Computed values

| compound | space group | case | functional | ΔE vs. the undeformed cell [meV/atom] | average in-plane stress (tensile positive) [GPa] |
|---|---|---|---|---|---|
| spinel cadmium indate | Fd-3m | (110)-plane biaxial strain: +2%, cell clamped out of plane | PET-OMat-S (machine-learned potential) | 9.875 | 5.199 |
| tetragonal Cs2K2Mg4SbAs3 | I4mm | +0.75% biaxial strain parallel to (001) | optB88-vdW | 0.532 | 0.377 |